[r2SCAN+rVV10] Q³ α-cristobalite SiO₂(101) surface (4.9 SiOH nm⁻²), gain peak (mostly the O-H stretch of OH bonded to Si) in the infrared difference spectrum (after less before, reacting groups only, field normal to the surface, 20 cm-1 line width) of the step Sn-O-H* + HfCl4 → Sn-O-HfCl3* + HCl (earlier: SnCl4 binds at O-H and loses Cl as HCl, then H2O replaces the grafted group's Cl with OH, releasing HCl (three times)), 1.6 nm² per periodic cell (remark: not checked against measurements; the product may have lower forms): IR intensity gain per cell, expressed as a single line of equal peak height = 1.0 km/mol